Computed values

TiHf3O8 in I-42m, tetragonal
functional: GW (G₀W₀@PBE)
calculated band-gap energy: 5.44 eV

rubidium cadmium chloride (RbCdCl3) in P63mc, hexagonal, constrained to the RbCdBr3 lattice
functional: HSE06@PBE
remark: doubtful: the cells may differ in a second way, such as a distortion that only some of them made, so their differences needn't come from the stated change
calculated band-gap energy: 4.92 eV